Computed values

When one impact of a neutral 25 eV Ar atom on clean Si(100)-p(2×2) (buckled dimers) + 13.5 F/nm² (incident along the normal, aimed at a point 0.1 Å from the middle of the widest gap between the top atoms, on a line that passes 1.44 Å from F 0.5 Å below the top and 0.89 Å from Si 3.5 Å below the top, slab at 0 K) is calculated with r²SCAN+rVV10 on r²SCAN geometries (remark: not checked against measurements; a longer run might end differently; one trajectory, not a mean), the net energy change of the relaxed slab plus any departed species at rest, relative to the pristine slab and the free projectile is 2.46 eV.